{"formula": "Sr2Mn2O5", "sg": "Pbam, orthorhombic", "case": "(010) surface, terminated by O over Sr", "xc": "r2SCAN+U", "site-projected magnetic moment of the outermost Mn atoms [Bohr magnetons]": 3.01}
{"formula": "AgGaSeS", "sg": "I212121, orthorhombic", "case": "(101) surface, terminated by Ag over S, from the bulk band edges", "xc": "r2SCAN meta-GGA", "ionization potential [eV]": 5.69}
{"formula": "tetragonal yttrium oxide fluoride", "case": "vacancy on the Y sublattice (VY)", "xc": "HSE06 hybrid DFT", "(3+/2+) defect level above the top of the valence band [eV]": 0.93, "(3+/2+) defect level below the bottom of the conduction band [eV]": 5.71}
{"formula": "baddeleyite-type hafnium dioxide", "case": "Ba replacing Hf (BaHf)", "xc": "HSE06 hybrid DFT", "remark": "the host may rearrange around Ba_Hf(0)", "(0/2-) defect level above the top of the valence band [eV]": 1.57, "(0/2-) defect level below the bottom of the conduction band [eV]": 4.12}
{"formula": "MgBeO2", "sg": "Pna21, orthorhombic", "case": "N replacing O (NO), crystallographic site 4a located at 0.11, 0.15, 0.43", "xc": "r2SCAN with HSE06 band edges", "(0/1-) defect level above the top of the valence band [eV]": 2.85, "(0/1-) defect level below the bottom of the conduction band [eV]": 3.70}
{"formula": "NaSrBO3", "sg": "P21/c", "case": "(001) surface, ending in Na over O", "xc": "r2SCAN meta-GGA", "offset of occupied surface levels above the VB edge [eV]": 0.14, "direction-averaged surface stress (tensile positive) [N/m]": 0.3}
{"formula": "chalcopyrite BeSnAs2", "case": "antisite Sn on the Be sublattice (SnBe), optimal growth conditions for forming the defect", "xc": "r2SCAN with HSE06 band edges", "remark": "further charges may be stable", "formation energy at the VBM for charge state +2 [eV]": -0.12, "formation energy at the VBM for charge state +1 [eV]": 1.12, "formation energy at the VBM for charge state 0 [eV]": 2.43}
{"formula": "Ca3Cu4Al2", "sg": "C2/m, monoclinic", "case": "(20-1) surface, terminated by Ca over Ca and Cu", "xc": "r2SCAN meta-GGA", "vacuum work function [eV]": 2.74}